Calculated properties

r²SCAN+rVV10 run on Wulff-shaped particle of tetragonal (P42/nmc) HfO2, with water at a chemical potential of -1.5 eV from a free molecule's energy at 0 K, from bulk and surface energies alone (remark: this method missed its lab check; rough under about 2 nm) finished: equivalent sphere diameter below which it is more stable than the monoclinic (P21/c) phase (at that phase's density) = 0.64 nm
r²SCAN on r²SCAN+rVV10 geometries run on Wulff-shaped particle of tetragonal (P42/nmc) Hf0.5Zr0.5O2, with water at a chemical potential of -1.5 eV from a free molecule's energy at 0 K, from bulk and surface energies alone (remark: the same calculation in r2SCAN+rVV10 missed its lab check; rough under about 2 nm) finished: equivalent sphere diameter below which it is more stable than the monoclinic (P21/c) phase (at that phase's density) = 0.91 nm